cyclo[C(CH2CH3)(SiCl3)CHCHCHCH] adsorbed on Ni/Si-terminated NiSi(010) (axes b < a < c) by detailed balance with unit sticking on optB88-vdW//rev-vdW-DF2 (remark: the same calculation in rev-vdW-DF2 missed its lab check on binding energies) → log10(k<sub>d</sub>/s⁻¹) for desorption at 200 °C -2.0, log10(k<sub>d</sub>/s⁻¹) for desorption at 300 °C 1.8, log10(k<sub>d</sub>/s⁻¹) for desorption at 400 °C 4.5
Al(CH<sub>3</sub>O)(CH<sub>3</sub>)<sub>2</sub> on Al-terminated Al<sub>3</sub>Ta(110) by detailed balance with unit sticking on RPBE//rev-vdW-DF2 (remark: the same calculation in rev-vdW-DF2 missed its lab check on binding energies) → log10(k<sub>d</sub>/s⁻¹) for desorption at 200 °C 9.0, log10(k<sub>d</sub>/s⁻¹) for desorption at 300 °C 10.7, log10(k<sub>d</sub>/s⁻¹) for desorption at 400 °C 11.9
PH<sub>3</sub> on Al-terminated θ-CuAl<sub>2</sub>(001) by detailed balance with unit sticking on rev-vdW-DF2 (remark: this method missed its lab check on binding energies) → log10(k<sub>d</sub>/s⁻¹) for desorption at 200 °C 10.3, log10(k<sub>d</sub>/s⁻¹) for desorption at 300 °C 11.0, log10(k<sub>d</sub>/s⁻¹) for desorption at 400 °C 11.5
Rh(111) with adsorbed CH<sub>3</sub>NH<sub>2</sub> by detailed balance with unit sticking on r²SCAN+rVV10//rev-vdW-DF2 (remark: the same calculation in rev-vdW-DF2 missed its lab check on binding energies; the slab's lower magnetic state isn't used) → log10(k<sub>d</sub>/s⁻¹) for desorption at 200 °C 1.5, log10(k<sub>d</sub>/s⁻¹) for desorption at 300 °C 4.1, log10(k<sub>d</sub>/s⁻¹) for desorption at 400 °C 5.9
N2O adsorbed on Ru(0001) by detailed balance with unit sticking on optB88-vdW//rev-vdW-DF2 (remark: the same calculation in rev-vdW-DF2 missed its lab check on binding energies; some starts fell apart, so it may be short-lived) → log10(k<sub>d</sub>/s⁻¹) for desorption at 200 °C 3.7, log10(k<sub>d</sub>/s⁻¹) for desorption at 300 °C 5.9, log10(k<sub>d</sub>/s⁻¹) for desorption at 400 °C 7.5
SiF<sub>4</sub> on δ-Ni<sub>2</sub>Si(100), Ni-terminated, in the b < a < c axis setting by detailed balance with unit sticking on rev-vdW-DF2 (remark: this method missed its lab check on binding energies) → log10(k<sub>d</sub>/s⁻¹) for desorption at 200 °C 12.6, log10(k<sub>d</sub>/s⁻¹) for desorption at 300 °C 12.9, log10(k<sub>d</sub>/s⁻¹) for desorption at 400 °C 13.0
CH<sub>3</sub>CHCH<sub>2</sub> adsorbed at the Si-terminated (011) face of MnP-structured RhSi, with axes b < a < c by detailed balance with unit sticking on optB88-vdW//rev-vdW-DF2 (remark: the same calculation in rev-vdW-DF2 missed its lab check on binding energies) → log10(k<sub>d</sub>/s⁻¹) for desorption at 200 °C 7.6, log10(k<sub>d</sub>/s⁻¹) for desorption at 300 °C 9.4, log10(k<sub>d</sub>/s⁻¹) for desorption at 400 °C 10.6
Al(N(CH<sub>3</sub>)<sub>2</sub>)2F adsorbed on the Al/Rh-terminated RhAl(110) surface by detailed balance with unit sticking on r²SCAN+rVV10//rev-vdW-DF2 (remark: the same calculation in rev-vdW-DF2 missed its lab check on binding energies) → log10(k<sub>d</sub>/s⁻¹) for desorption at 200 °C -11.1, log10(k<sub>d</sub>/s⁻¹) for desorption at 300 °C -5.7, log10(k<sub>d</sub>/s⁻¹) for desorption at 400 °C -2.0
Co(0001) with adsorbed BH<sub>2</sub>Cl by detailed balance with unit sticking on optB88-vdW//rev-vdW-DF2 (remark: the same calculation in rev-vdW-DF2 missed its lab check on binding energies) → log10(k<sub>d</sub>/s⁻¹) for desorption at 200 °C -2.5, log10(k<sub>d</sub>/s⁻¹) for desorption at 300 °C 0.9, log10(k<sub>d</sub>/s⁻¹) for desorption at 400 °C 3.2
Al(hfac)(CH3)2 adsorbed on Cu(111), hfac: hexafluoroacetylacetonate by detailed balance with unit sticking on r²SCAN+rVV10//rev-vdW-DF2 (remark: the same calculation in rev-vdW-DF2 missed its lab check on binding energies) → log10(k<sub>d</sub>/s⁻¹) for desorption at 200 °C 9.2, log10(k<sub>d</sub>/s⁻¹) for desorption at 300 °C 10.6, log10(k<sub>d</sub>/s⁻¹) for desorption at 400 °C 11.6
PhEt adsorbed on Mo(110), PhEt: ethylbenzene by detailed balance with unit sticking on rev-vdW-DF2 (remark: this method missed its lab check on binding energies) → log10(k<sub>d</sub>/s⁻¹) for desorption at 200 °C -10.4, log10(k<sub>d</sub>/s⁻¹) for desorption at 300 °C -5.4, log10(k<sub>d</sub>/s⁻¹) for desorption at 400 °C -2.0
CH<sub>3</sub>NH<sub>2</sub> on Si-terminated TaSi<sub>2</sub>(10-12) by detailed balance with unit sticking on r²SCAN+rVV10//rev-vdW-DF2 (remark: the same calculation in rev-vdW-DF2 missed its lab check on binding energies) → log10(k<sub>d</sub>/s⁻¹) for desorption at 200 °C 5.9, log10(k<sub>d</sub>/s⁻¹) for desorption at 300 °C 7.8, log10(k<sub>d</sub>/s⁻¹) for desorption at 400 °C 9.1
molecularly adsorbed cyclohexa-1,3-diene on iridium (211), chd: 1,3-cyclohexadiene by detailed balance with unit sticking on r²SCAN+rVV10//rev-vdW-DF2 (remark: the same calculation in rev-vdW-DF2 missed its lab check on binding energies) → log10(k<sub>d</sub>/s⁻¹) for desorption at 200 °C -22.6, log10(k<sub>d</sub>/s⁻¹) for desorption at 300 °C -15.5, log10(k<sub>d</sub>/s⁻¹) for desorption at 400 °C -10.5
HN(CH3)2 adsorbed on Si-terminated ZrSi2(021) (axes c < a < b) by detailed balance with unit sticking on r²SCAN+rVV10//rev-vdW-DF2 (remark: the same calculation in rev-vdW-DF2 missed its lab check on binding energies) → log10(k<sub>d</sub>/s⁻¹) for desorption at 200 °C 5.2, log10(k<sub>d</sub>/s⁻¹) for desorption at 300 °C 7.2, log10(k<sub>d</sub>/s⁻¹) for desorption at 400 °C 8.6
AlHF<sub>2</sub>* on Al/Ir-terminated IrAl(110) by detailed balance with unit sticking on optB88-vdW//rev-vdW-DF2 (remark: the same calculation in rev-vdW-DF2 missed its lab check on binding energies; a bond is so stretched that an adsorbate may be little more than its pieces) → log10(k<sub>d</sub>/s⁻¹) for desorption at 200 °C -13.8, log10(k<sub>d</sub>/s⁻¹) for desorption at 300 °C -8.4, log10(k<sub>d</sub>/s⁻¹) for desorption at 400 °C -4.7
CH3CH(CH3)CH3 adsorbed on Al-terminated Al3Ti(110) by detailed balance with unit sticking on rev-vdW-DF2 (remark: this method missed its lab check on binding energies) → log10(k<sub>d</sub>/s⁻¹) for desorption at 200 °C 12.0, log10(k<sub>d</sub>/s⁻¹) for desorption at 300 °C 12.5, log10(k<sub>d</sub>/s⁻¹) for desorption at 400 °C 12.7
CH<sub>3</sub>CCC(CH<sub>3</sub>)O* on Co/Si-terminated CoSi<sub>2</sub>(110) by detailed balance with unit sticking on optB88-vdW//rev-vdW-DF2 (remark: the same calculation in rev-vdW-DF2 missed its lab check on binding energies) → log10(k<sub>d</sub>/s⁻¹) for desorption at 200 °C -12.3, log10(k<sub>d</sub>/s⁻¹) for desorption at 300 °C -6.6, log10(k<sub>d</sub>/s⁻¹) for desorption at 400 °C -2.7
SiHF3 adsorbed on Mo/Si-terminated tetragonal MoSi2(110) by detailed balance with unit sticking on RPBE//rev-vdW-DF2 (remark: the same calculation in rev-vdW-DF2 missed its lab check on binding energies) → log10(k<sub>d</sub>/s⁻¹) for desorption at 200 °C 11.0, log10(k<sub>d</sub>/s⁻¹) for desorption at 300 °C 11.8, log10(k<sub>d</sub>/s⁻¹) for desorption at 400 °C 12.4
Ru(Me-amd)2(CO)2 adsorbed on Al-terminated RuAl(100), Me-amd: N,N'-dimethylacetamidinate by detailed balance with unit sticking on r²SCAN+rVV10//rev-vdW-DF2 (remark: the same calculation in rev-vdW-DF2 missed its lab check on binding energies) → log10(k<sub>d</sub>/s⁻¹) for desorption at 200 °C -1.3, log10(k<sub>d</sub>/s⁻¹) for desorption at 300 °C 2.8, log10(k<sub>d</sub>/s⁻¹) for desorption at 400 °C 5.6
Ni(Me-amd)2 adsorbed on Ni(111), Me-amd: N,N'-dimethylacetamidinate by detailed balance with unit sticking on optB88-vdW//rev-vdW-DF2 (remark: the same calculation in rev-vdW-DF2 missed its lab check on binding energies) → log10(k<sub>d</sub>/s⁻¹) for desorption at 200 °C -11.2, log10(k<sub>d</sub>/s⁻¹) for desorption at 300 °C -5.0, log10(k<sub>d</sub>/s⁻¹) for desorption at 400 °C -0.7
SiH2I2 adsorbed on Si/Ti-terminated C54-TiSi2(131) (axes a < b < c) by detailed balance with unit sticking on RPBE//rev-vdW-DF2 (remark: the same calculation in rev-vdW-DF2 missed its lab check on binding energies; an adsorbate has partly split; some starts fell apart, so it may be short-lived) → log10(k<sub>d</sub>/s⁻¹) for desorption at 200 °C 7.2, log10(k<sub>d</sub>/s⁻¹) for desorption at 300 °C 8.8, log10(k<sub>d</sub>/s⁻¹) for desorption at 400 °C 10.0
Co(Me-amd)2 adsorbed on Al/Co-terminated CoAl(110), Me-amd: N,N'-dimethylacetamidinate by detailed balance with unit sticking on optB88-vdW//rev-vdW-DF2 (remark: the same calculation in rev-vdW-DF2 missed its lab check on binding energies) → log10(k<sub>d</sub>/s⁻¹) for desorption at 200 °C -13.0, log10(k<sub>d</sub>/s⁻¹) for desorption at 300 °C -6.4, log10(k<sub>d</sub>/s⁻¹) for desorption at 400 °C -1.9
SiFI₃* on Si-terminated PtSi(011) (setting with b < a < c) by detailed balance with unit sticking on optB88-vdW//rev-vdW-DF2 (remark: the same calculation in rev-vdW-DF2 missed its lab check on binding energies; a pose with a barely broken bond is lower; some starts fell apart, so it may be short-lived) → log10(k<sub>d</sub>/s⁻¹) for desorption at 200 °C 9.8, log10(k<sub>d</sub>/s⁻¹) for desorption at 300 °C 11.0, log10(k<sub>d</sub>/s⁻¹) for desorption at 400 °C 11.9
SiO adsorbed on Al/Ni-terminated NiAl(110) by detailed balance with unit sticking on RPBE//rev-vdW-DF2 (remark: the same calculation in rev-vdW-DF2 missed its lab check on binding energies) → log10(k<sub>d</sub>/s⁻¹) for desorption at 200 °C -0.6, log10(k<sub>d</sub>/s⁻¹) for desorption at 300 °C 2.3, log10(k<sub>d</sub>/s⁻¹) for desorption at 400 °C 4.3
CH<sub>3</sub>NH<sub>2</sub> on CsCl-type RuSi(110) terminated by both Ru and Si by detailed balance with unit sticking on r²SCAN+rVV10//rev-vdW-DF2 (remark: the same calculation in rev-vdW-DF2 missed its lab check on binding energies) → log10(k<sub>d</sub>/s⁻¹) for desorption at 200 °C 4.1, log10(k<sub>d</sub>/s⁻¹) for desorption at 300 °C 6.2, log10(k<sub>d</sub>/s⁻¹) for desorption at 400 °C 7.7
CH<sub>3</sub>CH<sub>2</sub>CH<sub>3</sub>* on N/Ti-terminated TiN(100) by detailed balance with unit sticking on r²SCAN+rVV10//rev-vdW-DF2 (remark: the same calculation in rev-vdW-DF2 missed its lab check on binding energies) → log10(k<sub>d</sub>/s⁻¹) for desorption at 200 °C 11.3, log10(k<sub>d</sub>/s⁻¹) for desorption at 300 °C 11.9, log10(k<sub>d</sub>/s⁻¹) for desorption at 400 °C 12.3
WCl5 adsorbed on W(110) by detailed balance with unit sticking on rev-vdW-DF2 (remark: this method missed its lab check on binding energies; some starts fell apart, so it may be short-lived) → log10(k<sub>d</sub>/s⁻¹) for desorption at 200 °C -41.7, log10(k<sub>d</sub>/s⁻¹) for desorption at 300 °C -31.3, log10(k<sub>d</sub>/s⁻¹) for desorption at 400 °C -24.0
MoF<sub>4</sub> on β-Mo<sub>2</sub>N(001) with both Mo and N atoms in the terminating layer by detailed balance with unit sticking on r²SCAN+rVV10//rev-vdW-DF2 (remark: the same calculation in rev-vdW-DF2 missed its lab check on binding energies; may include the slab's own magnetism) → log10(k<sub>d</sub>/s⁻¹) for desorption at 200 °C -42.2, log10(k<sub>d</sub>/s⁻¹) for desorption at 300 °C -31.3, log10(k<sub>d</sub>/s⁻¹) for desorption at 400 °C -23.8
CH<sub>3</sub>* on Al/Sc-terminated Al<sub>3</sub>Sc(111) by detailed balance with unit sticking on RPBE//rev-vdW-DF2 (remark: the same calculation in rev-vdW-DF2 missed its lab check on binding energies) → log10(k<sub>d</sub>/s⁻¹) for desorption at 200 °C -0.2, log10(k<sub>d</sub>/s⁻¹) for desorption at 300 °C 2.7, log10(k<sub>d</sub>/s⁻¹) for desorption at 400 °C 4.6
SiH<sub>4</sub> on Si-terminated Mo<sub>3</sub>Si(110) by detailed balance with unit sticking on optB88-vdW//rev-vdW-DF2 (remark: the same calculation in rev-vdW-DF2 missed its lab check on binding energies) → log10(k<sub>d</sub>/s⁻¹) for desorption at 200 °C 3.5, log10(k<sub>d</sub>/s⁻¹) for desorption at 300 °C 5.7, log10(k<sub>d</sub>/s⁻¹) for desorption at 400 °C 7.3